First-principles data

Q: What does LDA give for Li$_{2}$LaBiSe$_{2}$S$_{2}$ (No. 10) (remark: doubtful: the cell and its end members may not have kept one structure)?
A: The formation energy referenced to the P2/m phases of Li$_{2}$LaBiSe$_{4}$ and Li$_{2}$LaBiS$_{4}$ is 20.56 meV/atom.